| Compound | Space group | Case | Theory | N(E) within ~0.2 eV of EF [states/eV per atom] |
|---|---|---|---|---|
| YNb₂O₆(010) | C2/m | 3.8 Å film | r2SCAN meta-GGA | 0.331 |
| Sc₂Ge(001) | P4/nmm | 22.3 Å film | GGA-PBEsol | 0.731 |
| Hf₂NiCu₃Ga₂(112̄0) | P3m1 | 4.1 Å film | r2SCAN meta-GGA | 0.658 |
| Ga2AsSb | P21 | (001) surface, 10.9 Å film | r²SCAN+SOC | 0.334 |